## Ti$_3$Mn$_2$Co in P4/mmm
r²SCAN results
resistivity times mean free path along worst axis: 20.4 ×10⁻¹⁶ Ω m²
spin polarisation of current: -25 %